Computed values

When the (11$\bar{2}$0) surface of trigonal Hg$_2$SSe (P3m1) (d$_{slab}$ = 8.7 Å) is calculated with PBEsol, the computed band gap is 0.9 eV.

When a neutral vacant N site (VN) in tetragonal HfZrCN (P4/mmm) (32-site supercell, all Δμ = 0 relative to the elemental phases) is calculated with PBE (remark: doubtful: it includes the strain energy of another functional's geometry), the defect formation energy is 3.6 eV.

We ran r2SCAN on the (111) surface of delta′-LiAl3 (Pm-3m) (11.6 Å film) (remark: doubtful: it includes the strain energy of another functional's geometry) and found that its surface energy is 0.8 J/m2.

When neutral Co on the Ru site (CoRu) in rhombohedral RuCo$_3$Si$_4$ (R3) (periodic cell with 32 atoms) is calculated with PBEsol, the mean outward shift of the defect site's first shell of neighbours is -0.045 Å and the largest shift of a host atom is 0.075 Å.

When a neutral H interstitial in rock-salt PbSe (Fm-3m) (32-atom cell) is calculated with PBEsol, the largest shift of a host atom is 0.304 Å.

When Na3AlGeSe (Ima2) is calculated with PBEsol, the computed smallest direct gap is 0.689 eV.

When Ge substituting for Bi (GeBi) in rhombohedral perovskite BiAlO$_3$ (1 out of 8) is calculated with LDA, the net spin moment of the cell is 1 μB and the largest spin moment on one atom is 0.464 μB.

We ran PBE on PdPtSiGe (Pmc21) (remark: doubtful: it includes the strain energy of another functional's geometry) and found that its energy of mixing from PdPtGe2 and PdPtSi2 in the Pmc21 structure is 6.930 meV/atom.

We ran HSE06@PBE on the (110) surface of ZrGeTe4 (Cmc21) (3.8 Å film) and found that its ionization energy is 5.3 eV.

When the (001) surface of scheelite-type lead tungsten oxide (I4$_1$/a) (d$_{slab}$ = 8.9 Å) is calculated with WC, the computed band gap is 3.0 eV. Experimentally, bulk PbWO4 (scheelite, I41/a) has a band gap of 3.9 eV.

When Mo substituting for Mn (MoMn) in tetragonal Mn$_2$Al$_2$PbGe (P4mm) (dopant: Mo, 12.5%) is calculated with PBE, the density of states within about 0.4 eV of the Fermi level is 0.440 states/eV per atom, the spin polarisation near the Fermi level is -11.13 %, the net spin moment of the cell is 15.85 μB and the largest spin moment on one atom is 2.585 μB.

We ran MACE-MPA-0 (machine-learned potential) on monoclinic Fe$_2$CoNiB$_4$ (Pm) and found that its bulk modulus is 257 GPa.

When Ba7SrZn4S12 (Pm) is calculated with PET-MAD-S 1.6+D3(BJ) (machine-learned potential), the bulk modulus is 47 GPa.

When the (001) surface of Pd (Fm-3m) (9.7 Å film) is calculated with rVV10, the computed band gap is 0.0 eV. Experiment gives bulk Pd (Fm-3m) a band gap of 0 eV (a metal, no gap).

We ran PBE on trigonal Pb$_3$SiGe$_2$C$_6$ (P31m) and found that its energy of formation is 1.0 eV/atom.

We ran LDA on a neutral Ag interstitial (Ag$_{\mathrm{i}}$) in hexagonal KMo$_2$AgC$_2$ (P$\bar{6}$m2) (periodic cell with 24 atoms) (remark: doubtful: the average over energy may be far from the value at the Fermi level itself, and can even change the other way) and found that its density of states within about 0.4 eV of the Fermi level is 0.520 states/eV per atom.

When the (100) surface of orthorhombic Si$_5$C (Imm2) (d$_{slab}$ = 7.1 Å) is calculated with PBEsol, the surface energy is 1.4 J/m2.

When the (010) surface of orthorhombic HfV$_3$ (Cmmm) (d$_{slab}$ = 9.2 Å) is calculated with PBEsol, the surface energy is 1.9 J/m2.

When the (001) surface of B19 TiPt (Pmma) (14.5 Å film) is calculated with PBEsol, the work function is 3.9 eV.

We ran HSE06@PBE on Se substituting for S (SeS) (site 2 of 2) in 4H-zinc monosulfide (1 out of 16) and found that its computed widest gap near the Fermi level is 3.323 eV and its computed gap between filled and empty levels is 3.323 eV. In the lab, undoped ZnS (4H, P63mc) shows a band gap of 3.85 eV.

When the (11$\bar{2}$0) surface of trigonal AgInSn (P3m1) (d$_{slab}$ = 6.7 Å) is calculated with PBEsol, the mean distance to the nearest neighbour is 2.796 Å, the distance between the film's outermost nuclei is 4.979 Å and the shortest distance between two atoms is 2.763 Å.

When a neutral vacant Al site (VAl) (site 2 of 2) in monoclinic strontium dialuminate (C2/c) (periodic cell with 24 atoms) is calculated with revPBE, the net spin moment of the cell is 3 μB and the largest spin moment on one atom is 0.791 μB.

We ran PBE+D3(BJ) on trigonal Sn$_4$GeS$_5$Se$_5$ (P3m1) and found that its lattice constant a is 3.705 Å and its lattice constant c is 29.29 Å.

When a (010)-cut slab of CoFe (~10 Å thick ({110} of the parent cubic lattice)) is calculated with PBEsol, the density of states within about 0.2 eV of the Fermi level is 0.926 states/eV per atom, the spin polarisation near the Fermi level is -61.07 % and the largest spin moment on one atom is 2.776 μB.